Task: estimate the revPBE result for In4AlGaSb6 [P3m1] ((1,1) superlattice) (remark: doubtful: it includes the strain energy of another functional's geometry).
Answer: formation enthalpy -0.15 eV/atom

Q: What does PBE give for cubic perovskite potassium tin iodide?
A: The crystallographic density Dx is 3.634 g/cm³, the mean distance to the closest neighbouring atom is 3.393 Å, the lattice parameter along the a axis is 6.267 Å and the mean interatomic distance between potassium and its 12 nearest neighbouring atoms is 4.431 Å.

Task: estimate the revPBE result for WReP2 [Pmm2].
Answer: volume per atom 14.7 Å³ per atom

Task: estimate the HSEsol result for rock-salt lithium chloride.
Answer: computed Eg 7.48 eV
Experiment gives LiCl (Fm-3m) a band gap of 9.5 eV (approximate, exciton absorption not clearly separated, optical absorption).

Task: estimate the PBE+D3(BJ) result for Mo2S2TeSe [P3m1] (2 + 2 superlattice).
Answer: crystallographic density Dx 6.622 g/cm³, mean distance to the closest neighbouring atom 2.480 Å, lattice parameter along the a axis 3.264 Å, lattice parameter c 25.15 Å, mean interatomic distance between selenium and its 3 nearest neighbouring atoms 2.536 Å and mean interatomic distance between tellurium and its 3 nearest neighbouring atoms 2.706 Å

Task: estimate the HSE06 result for a 2D sheet of PbHgTe2 (two monolayers in the same orientation, tellurium above tellurium) (remark: doubtful: the k-mesh, or the interpolation on it, may be too coarse).
Answer: computed Eg^dir 0.818 eV

Task: estimate the GLLB-SC result for cubic strontium titanium oxide [Pm-3m] (remark: doubtful).
Answer: mh* (harmonic average over directions) 2.140 m_0

Task: estimate the HSE06 result for a sheet of Sb2Se2Te (two layers, turned 180°, Se over Te) (remark: doubtful).
Answer: IP 4.61 eV